DFT results

At the B3PW91 level, Y₆WO₁₂ (R3̄, No. 148) shows a calculated band gap of 4.78 eV.
At the r²SCAN level, Mg2CdHg3O6 (C2/m) shows a transverse speed of sound in a polycrystal of 1.678 km/s and an elastic Debye temperature of 232.8 K.
At the GGA-PBEsol level, Ca₂ScBiO₆ (R3̄, No. 148) (remark: doubtful) shows an electron effective mass of 0.82 m_e.
According to r²SCAN, Ga₃AlBAs₅ (R3m, No. 160) has a formation energy of -0.29 eV/atom.
At the r²SCAN level, CdHgZn₂Te₄ (Cm, No. 8) ((001) in-plane biaxial strain of +1%) shows a calculated band gap of 0.73 eV.
At the rev-vdW-DF2 level, strontium indium oxide (R3̄m, No. 166) (at the lattice parameters of SrBi₂O₄) (remark: doubtful: a control may not isolate what it is meant to, or may not be quite as described) shows a shear modulus (Hill average) of 27.03 GPa, a Young's modulus (Hill average) of 63.05 GPa, an elastic constant C11 of 52.11 GPa, an elastic constant C12 of 5.44 GPa, an elastic constant C13 of 19.88 GPa and an elastic constant C33 of 119.4 GPa.
At the DFT-LDA level, TiNAt (Pmmn, No. 59) shows a calculated band gap of 0.00 eV.
According to r2SCAN+D3(BJ), Mg₃SiS₂F₆ (P3̄m1, No. 164) has a hole mass (harmonic mean over directions) of 0.994 m_e.
At the SevenNet-l3i5 (machine-learned potential) level, BaSr2Ti3O9 (P-3m1) (+2.4% biaxial strain in the (0001) plane, other dimensions held) shows an energy relative to the unstrained cell of 16.96 meV/atom and a mean in-plane stress, positive in tension of 8.659 GPa.
At the PBEsol+SOC level, PbCrF₆ (I4/m, No. 87) shows a magnetic moment of 0.25 μB/atom.
At the vdW-DF3-opt2 level, La₂Pd₄Pt₂Si (C2/m, No. 12) shows a density of states within about 0.2 eV of the Fermi level of 0.409 states/eV per atom.
According to HSE06+D3(BJ), C₇H₁₁NO₅ (P1̄, No. 2) (under uniaxial strain of +2% in the [010] direction) has a calculated smallest direct gap of 3.972 eV and a uniaxial stress, positive in tension of 0.213 GPa.